Computed values

crystal & symmetry & functional & transverse sound velocity vt of the polycrystalline aggregate [km/s] & Debye characteristic temperature from elastic data [K] \\
\hline
AlCu3 & #47 & r2SCAN & 2.500 & 364.5 \\
SrHfV2O8 & #12 & PBEsol & 2.630 & 351.3 \\
Nb6SnIr & #200 & PBEsol & 2.866 & 369.0 \\
CdHg2ZnTeS3 & #38 & PBEsol & 1.659 & 188.5 \\